First-principles data

reaction Ir(EtCp)(chd)* → Ir(cyclo[C(CHCH3)CHCHCHCH])(chd)* + H* on Ir(211), chd: 1,3-cyclohexadiene
functional: rev-vdW-DF2
remark: the saddle is mainly another motion than the bond's breaking
C–H distance in the transition state, breaking bond: 1.16 angstrom
magnitude of the TS imaginary frequency with the slab atoms held fixed: 148 cm^-1
q_Bader(ads) at the TS: -0.10 e
ZPE difference between transition state and initial state: -0.05 eV

decomposition of surface-bound CHC(C)O to surface-bound CC(C)O and hydrogen adatom on Mo(321)
functional: rev-vdW-DF2
C–H distance in the transition state, breaking bond: 1.64 angstrom
magnitude of the TS imaginary frequency with the slab atoms held fixed: 1002 cm^-1
q_Bader(ads) at the TS: -2.45 e
ZPE difference between transition state and initial state: -0.17 eV

reaction Ru(CH2CHCHCH2)(PhEt)* + O* → Ru(CH2CHCHCH)(PhEt)* + OH* on Ru(0001), PhEt: ethylbenzene
functional: rev-vdW-DF2
C–H distance in the transition state, breaking bond: 1.36 angstrom
H-O separation at the saddle point for the nascent bond: 1.35 angstrom
magnitude of the TS imaginary frequency with the slab atoms held fixed: 1405 cm^-1
q_Bader(ads) at the TS: -1.31 e
ZPE difference between transition state and initial state: -0.25 eV

the reaction CHCHCHCHCHCO* → CCHCHCHCHCO* + H* on Rh(111)
functional: rev-vdW-DF2
C–H distance in the transition state, breaking bond: 1.58 angstrom
magnitude of the TS imaginary frequency with the slab atoms held fixed: 780 cm^-1
q_Bader(ads) at the TS: -0.71 e
ZPE difference between transition state and initial state: -0.13 eV